Computed values

compound  system  functional  distance from the O atom to its nearest neighbour, Zn (charge 0) [Å]  displacement of the O atom from the lattice site (charge 0) [Å]  distance from the O atom to its nearest neighbour, Zn (charge -1) [Å]  displacement of the O atom from the lattice site (charge -1) [Å]  distance from the O atom to its nearest neighbour, Zn (charge -2) [Å]  displacement of the O atom from the lattice site (charge -2) [Å]
sphalerite zinc telluride  O atom occupying a Te lattice site (O_{Te})  DD-RSH-CAM  1.95  0.46  2.04  0.06  1.89  0.96